Simulation summary

U2Cs2O7 (C2/m) / HSE06 hybrid DFT / theoretical largest spacing between adjacent energy levels near the Fermi level: 3.527 eV / theoretical ε(lowest unoccupied) − ε(highest occupied): 3.527 eV